DFT results

As2Se3 with an amorphous structure, one NH3 molecule, at one supercell's bottleneck, with a closest H–Se contact of 2.64 Å and its centre 2.27 Å from the nearest atom of the empty host
functional: r2SCAN on r2SCAN+rVV10 geometries
remark: not checked against measurements; a learned potential made the glass; a lower path may be missing
gas permeation barrier, taken as the maximum insertion energy along the easiest path through the glass with respect to the free gas: 0.64 eV
percolation barrier for diffusion through the glass, measured from the deepest site: 1.20 eV

Hf2Si2O5N2 with an amorphous structure, one He atom, at one cell's bottleneck, in a ring of 2 Hf, 2 Si, 1 N and 3 O atoms, centred 1.87 Å from the nearest atom of the undisturbed glass, closest contact He to O 2.06 Å
functional: r2SCAN+rVV10
remark: not checked against measurements; a learned potential made the glass
gas permeation barrier, taken as the maximum insertion energy along the easiest path through the glass with respect to the free gas: 1.36 eV
percolation barrier for diffusion through the glass, measured from the deepest site: 1.41 eV
ZPE correction to the permeation barrier: 0.08 eV

Y2O3 with an amorphous structure, one H2 molecule, at one cell's bottleneck, in a ring of 4 Y and 4 O atoms, centred 1 Å from the nearest atom of the undisturbed glass, closest contact H to O 1.61 Å
functional: PBE0-D3(BJ) on r2SCAN+rVV10 geometries
remark: not checked against measurements; a learned potential made the glass; bonds of the glass change; for the intact gas, which may also react with the glass
gas permeation barrier, taken as the maximum insertion energy along the easiest path through the glass with respect to the free gas: 1.35 eV
percolation barrier for diffusion through the glass, measured from the deepest site: 1.06 eV

Al3O3N with an amorphous structure, one Ne atom, at one cell's bottleneck, in a ring of 5 Al, 1 N and 4 O atoms, centred 1.07 Å from the nearest atom of the undisturbed glass, closest contact Ne to Al 2.10 Å
functional: rev-vdW-DF2 on r2SCAN+rVV10 geometries
remark: not checked against measurements; a learned potential made the glass; bonds of the glass change
gas permeation barrier, taken as the maximum insertion energy along the easiest path through the glass with respect to the free gas: 3.31 eV
percolation barrier for diffusion through the glass, measured from the deepest site: 2.52 eV

amorphous ZrSiO4, one N2 molecule, at one cell's bottleneck, in a ring of 1 Zr, 6 Si and 7 O atoms, centred 1.69 Å from the nearest atom of the undisturbed glass, closest contact N to O 2.46 Å
functional: rev-vdW-DF2 on r2SCAN+rVV10 geometries
remark: not checked against measurements; a learned potential made the glass
gas permeation barrier, taken as the maximum insertion energy along the easiest path through the glass with respect to the free gas: 2.00 eV
percolation barrier for diffusion through the glass, measured from the deepest site: 2.18 eV

Na2Si2O5 with an amorphous structure, one H2O molecule, at one cell's bottleneck, in a ring of 1 Na, 6 Si and 7 O atoms, centred 1.18 Å from the nearest atom of the undisturbed glass, closest contact H to O 1.43 Å
functional: PBE0-D3(BJ) on r2SCAN+rVV10 geometries
remark: not checked against measurements; a learned potential made the glass; bonds of the glass change; for the intact gas, which may also react with the glass; one of the path's saddles is unconfirmed, so the barrier may be too low; a lower path may be missing
gas permeation barrier, taken as the maximum insertion energy along the easiest path through the glass with respect to the free gas: 0.24 eV
percolation barrier for diffusion through the glass, measured from the deepest site: 1.57 eV

HfAl2O5 with an amorphous structure, one triplet O2 molecule, at one cell's bottleneck, in a ring of 6 Al, 1 Hf and 7 O atoms, centred 1.85 Å from the nearest atom of the undisturbed glass, closest contact O to O 2.13 Å
functional: rev-vdW-DF2 on r2SCAN+rVV10 geometries
remark: not checked against measurements; a learned potential made the glass; bonds of the glass change; the search can miss sites where the gas takes an electron or reacts; for the intact gas, which may also react with the glass; the gas is partly an ion, which semilocal DFT favours; some of the gas's spin passes to the glass; one of the path's saddles is unconfirmed, so the barrier may be too low; a lower path may be missing
gas permeation barrier, taken as the maximum insertion energy along the easiest path through the glass with respect to the free gas: 4.53 eV
percolation barrier for diffusion through the glass, measured from the deepest site: 2.89 eV

Y2Si2O7 with an amorphous structure, one H2 molecule
functional: PBE0-D3(BJ) on r2SCAN+rVV10 geometries
remark: not checked against measurements; a learned potential made the glass; in some cells a lower path may be missing
5-cell median of the bottleneck energy on the easiest permeation path through the glass, relative to the permeant in vacuum: 1.24 eV
median diffusion barrier over 5 cells (highest point on the lowest-barrier path through the glass, relative to the lowest-energy site): 1.35 eV

amorphous MgAl2O4, one Ne atom, at one cell's bottleneck, in a ring of 5 Al and 5 O atoms, centred 1.16 Å from the nearest atom of the undisturbed glass, closest contact Ne to Al 2.15 Å
functional: rev-vdW-DF2 on r2SCAN+rVV10 geometries
remark: not checked against measurements; a learned potential made the glass; bonds of the glass change
gas permeation barrier, taken as the maximum insertion energy along the easiest path through the glass with respect to the free gas: 3.31 eV
percolation barrier for diffusion through the glass, measured from the deepest site: 2.72 eV

TiSi2O6 with an amorphous structure, one NO molecule, at one cell's bottleneck, in a ring of 2 Ti, 4 Si and 6 O atoms, centred 1.88 Å from the nearest atom of the undisturbed glass, closest contact N to O 2.46 Å
functional: r2SCAN on r2SCAN+rVV10 geometries
remark: not checked against measurements; a learned potential made the glass; the search can miss sites where the gas takes an electron or reacts
gas permeation barrier, taken as the maximum insertion energy along the easiest path through the glass with respect to the free gas: 0.97 eV

GeS2 with an amorphous structure, one triplet O2 molecule
functional: r2SCAN+rVV10
remark: not checked against measurements; a learned potential made the glass; the search can miss sites where the gas takes an electron or reacts; in some cells one of the path's saddles is unconfirmed, so the barrier may be too low, or the top is approximate, as no saddle converged
5-cell median of the bottleneck energy on the easiest permeation path through the glass, relative to the permeant in vacuum: 0.29 eV
ZPE-corrected permeation barrier (highest point on the lowest-barrier path through the glass, relative to the free gas, median of 5 cells): 0.32 eV
median diffusion barrier over 5 cells (highest point on the lowest-barrier path through the glass, relative to the lowest-energy site): 0.51 eV
E_diff incl. ZPE (top of easiest path through the glass vs. lowest site, median of 5 cells): 0.52 eV

amorphous SiOCN with 11% H (modelled as Si40O40N18C10H14), one CO molecule, at one cell's bottleneck, in a ring of 8 Si, 2 C, 1 N and 5 O atoms, centred 1.94 Å from the nearest atom of the undisturbed glass, closest contact C to H 2.32 Å
functional: r2SCAN on r2SCAN+rVV10 geometries
remark: not checked against measurements; the glass is a bond-switching model; for the intact gas, which may also react with the glass
gas permeation barrier, taken as the maximum insertion energy along the easiest path through the glass with respect to the free gas: 1.26 eV
percolation barrier for diffusion through the glass, measured from the deepest site: 1.41 eV

MgSiO3 with an amorphous structure, one He atom, at one cell's bottleneck, in a ring of 2 Mg, 3 Si and 5 O atoms, centred 1.82 Å from the nearest atom of the undisturbed glass, closest contact He to Mg 1.88 Å
functional: rev-vdW-DF2 on r2SCAN+rVV10 geometries
remark: not checked against measurements; a learned potential made the glass
gas permeation barrier, taken as the maximum insertion energy along the easiest path through the glass with respect to the free gas: 0.87 eV
percolation barrier for diffusion through the glass, measured from the deepest site: 0.89 eV

SiOₓ (amorphous, x = 1.75, cell formula Si40O70), one NH3 molecule, at one cell's bottleneck, in a ring of 8 Si and 8 O atoms, centred 2.12 Å from the nearest atom of the undisturbed glass, closest contact H to O 2.26 Å
functional: r2SCAN on r2SCAN+rVV10 geometries
remark: not checked against measurements; the glass is a bond-switching model
gas permeation barrier, taken as the maximum insertion energy along the easiest path through the glass with respect to the free gas: 0.86 eV
percolation barrier for diffusion through the glass, measured from the deepest site: 1.33 eV

Zr2Al2O7 with an amorphous structure, one triplet O2 molecule, at one cell's bottleneck, in a ring of 3 Al, 3 Zr and 6 O atoms, centred 0.66 Å from the nearest atom of the undisturbed glass, closest contact O to Zr 2.18 Å
functional: r2SCAN on r2SCAN+rVV10 geometries
remark: not checked against measurements; a learned potential made the glass; bonds of the glass change; the search can miss sites where the gas takes an electron or reacts; for the intact gas, which may also react with the glass
gas permeation barrier, taken as the maximum insertion energy along the easiest path through the glass with respect to the free gas: 3.39 eV
percolation barrier for diffusion through the glass, measured from the deepest site: 2.29 eV

SiOₓ (amorphous, x = 1.5, cell formula Si44O66), one N2 molecule, at one cell's bottleneck, in a ring of 8 Si and 6 O atoms, centred 2.07 Å from the nearest atom of the undisturbed glass, closest contact N to O 2.44 Å
functional: rev-vdW-DF2 on r2SCAN+rVV10 geometries
remark: not checked against measurements; the glass is a bond-switching model; the top is approximate, as no saddle converged
gas permeation barrier, taken as the maximum insertion energy along the easiest path through the glass with respect to the free gas: 1.52 eV
percolation barrier for diffusion through the glass, measured from the deepest site: 1.79 eV